DFT results

crystal, symmetry, system, functional, remark, result
Cs1 F4 O2 Os1 Rb1, "Cm, No. 8", "biaxial ε∥ = +3%, (001) plane", GGA-PBEsol, -, E_strain 4.636 meV per atom; half-trace of the in-plane stress tensor (compression negative) 1.364 GPa
MgCd3S3Se, P3m1, +2.4% biaxial strain in the (0001) plane, GGA-PBEsol, -, E_strain 7.796 meV per atom; half-trace of the in-plane stress tensor (compression negative) 2.042 GPa
GeSi2, I41/amd, "+2% uniaxial strain along [100], other dimensions held", r²SCAN, -, "E_strain 4.601 meV per atom; uniaxial stress (+ tensile, − compressive) 3.579 GPa"
Na, Im-3m, -1.5% biaxial strain in the (111) plane, HSE, "doubtful: the k-mesh, or the interpolation on it, may be too coarse", E_strain 1.023 meV per atom
C1 N4 Sn2, "Aea2, No. 41", "ε = +2.4% along [001], all other strain components zero", GGA-PBEsol, -, "E_strain 2.704 meV per atom; uniaxial stress (+ tensile, − compressive) 1.915 GPa"
double perovskite Sr2AlTaO6, Fm-3m, +2% biaxial strain in the (110) plane, PET-OMat-S+D3(BJ) (machine-learned potential), -, E_strain 10.42 meV per atom; half-trace of the in-plane stress tensor (compression negative) 6.755 GPa
Fe1 Mn1 Zn4, "P4/mmm, No. 123", uniaxial strain ∥ [100]: +1.6%, PET-OMat-S (machine-learned potential), -, "E_strain 0.911 meV per atom; uniaxial stress (+ tensile, − compressive) 1.285 GPa"
As1 Ga6 P2 Sb3, "P3m1, No. 156", uniaxial strain ∥ [0001]: +2.4%, PET-MAD-S 1.6 (machine-learned potential), -, "E_strain 4.812 meV per atom; uniaxial stress (+ tensile, − compressive) 2.605 GPa"
As1 Ga1 In5 P5, "P3m1, No. 156", "biaxial ε∥ = -1%, (11-20) plane", r2SCAN+SOC, -, E_strain 2.211 meV per atom; half-trace of the in-plane stress tensor (compression negative) -1.405 GPa
Cu2InAlS4, I-42m, -3% uniaxial strain along [001], mBEEF, -, "E_strain 3.514 meV per atom; uniaxial stress (+ tensile, − compressive) -1.421 GPa"
Al2 As1 Ga2 N3, "P3m1, No. 156", "ε_biax = +3% in the (0001) plane, all other strains zero", PET-MAD-S 1.6 (machine-learned potential), -, E_strain 23.45 meV per atom; half-trace of the in-plane stress tensor (compression negative) 8.998 GPa
rutile SnO2, P42/mnm, "-4.5% uniaxial strain along [110], other dimensions held", mBEEF, -, "E_strain 42.22 meV per atom; uniaxial stress (+ tensile, − compressive) -24.45 GPa"
Bi2 Br1 La1 O4, "P4/mmm, No. 123", uniaxial strain ∥ [100]: -0.8%, WC, -, "E_strain 0.440 meV per atom; uniaxial stress (+ tensile, − compressive) -0.956 GPa"
As1 B5 P1 Sb3, "R3m, No. 160", "biaxial ε∥ = -1.5%, (10-10) plane", CHGNet 0.3.0 (machine-learned potential), -, E_strain 3.186 meV per atom; half-trace of the in-plane stress tensor (compression negative) -2.112 GPa
Gd3AlC, Pm-3m, -1.2% biaxial strain in the (001) plane, SevenNet-0 (machine-learned potential), -, E_strain 3.468 meV per atom; half-trace of the in-plane stress tensor (compression negative) -1.997 GPa
epsilon-CoSi, -, "ε = +2.4% along [110], all other strain components zero", PET-OMat-S (machine-learned potential), -, "E_strain 6.899 meV per atom; uniaxial stress (+ tensile, − compressive) 8.162 GPa"
Ag1 Cu1 Mg1 Sn1 Te4, "I-4, No. 82", uniaxial strain ∥ [001]: +1%, r2SCAN+D3(BJ)-ATM, -, "E_strain 0.277 meV per atom; uniaxial stress (+ tensile, − compressive) 0.288 GPa"
Br2 Cl4 Cs2 Hf1, "C2/m, No. 12", "ε_biax = +3% in the (100) plane, all other strains zero", vdW-DF3-opt1, -, E_strain 6.179 meV per atom; half-trace of the in-plane stress tensor (compression negative) 0.989 GPa
Mg1 Se1, "P42/mnm, No. 136", "biaxial ε∥ = +1.6%, (100) plane", GAM, -, E_strain 3.336 meV per atom; half-trace of the in-plane stress tensor (compression negative) 0.763 GPa
La2Ag4ZnIn3, Amm2, +2.25% shear strain between [100] and [010], HSE, -, E_strain 1.472 meV per atom; shearing stress 0.823 GPa
Ba1 H1 Mg1 P1, "P63mc, No. 186", "biaxial ε∥ = -3%, (0001) plane", r²SCAN, -, E_strain 14.24 meV per atom; half-trace of the in-plane stress tensor (compression negative) -3.413 GPa
RbCsMgBrCl3, I4mm, +2% biaxial strain in the (001) plane, r²SCAN, -, E_strain 3.418 meV per atom; half-trace of the in-plane stress tensor (compression negative) 0.827 GPa
famatinite-type Cu3AsSe4, -, uniaxial strain ∥ [001]: -0.8%, PET-OMAD-S (machine-learned potential), -, "E_strain 0.143 meV per atom; uniaxial stress (+ tensile, − compressive) -0.277 GPa"
tetrataenite (NiFe), -, uniaxial strain ∥ [100]: +1.5%, EAM (force field), -, "E_strain 1.498 meV per atom; uniaxial stress (+ tensile, − compressive) 2.927 GPa"